First-principles data

Ge2PbSiN4O2 (space group P1, #1) by PBEsol+D3(BJ) => ΔH_f -0.65 eV per atom
ordered VMo4Ge1.5Si1.5 (space group C2, #5) by PET-OMat-S (machine-learned potential) => ΔH_f -0.32 eV per atom
PbSnSe2, two-dimensional structure by DFT-PBE (remark: doubtful) => conduction band minimum below the vacuum level 3.17 eV
Ge2Si (space group P3m1, #156), point defect As_Ge (next to 3 Ge and 1 Si), under +4.5% of biaxial strain in the (0001) plane ({111} on the underlying cubic axes), 25% As by TPSS => computed E_gap (HOMO-LUMO) 0.000 eV
Sb2Te2Se, two-dimensional structure by PBE+D3 => ΔH_f -0.06 eV per atom
(100)-oriented beta-NaFeO2-type LiGaS2 surface, 13.1 Å film by PBE+D3(BJ) => conduction band minimum below the vacuum level 3.66 eV
3R-WS2 (space group R3m) by r²SCAN+rVV10 => computed bandgap 1.00 eV [measured: optical gap 2.07 eV (3R)]
Au2CuSn3 (space group P-3m1, #164), point defect As_Sn (site 1 of 3), 1 in 18 by DFT-PBEsol => cell parameter a 4.252 Å, length of lattice vector c 16.02 Å, average distance from the impurity site to the 6 nearest atoms 2.699 Å, change in cell volume per atom -0.663 %
(10-10)-oriented hexagonal GaP surface, 13.4 Å film by PET-OMAD-S (machine-learned potential) => surface energy σ 0.76 J/m2 [measured: GaP (zinc-blende, F-43m): surface energy 1.9 J/m² ((110) face)]
ScNbAl2Sb2 (space group Pm, #6) by DFT-PBEsol => volume per atom 19.3 Å³ per atom
Hf4Al2CN (space group P-3m1, #164), point defect V_N^{×}, 32-atom cell, from the pure elements by SevenNet-0 (machine-learned potential) => E_form 3.87 eV
Li2InAlS4 (space group I-4), Ga substituting for In, 1 in 4 by DFT-r2SCAN (remark: doubtful: it includes the strain energy of another functional's geometry) => substitution energy -0.16 eV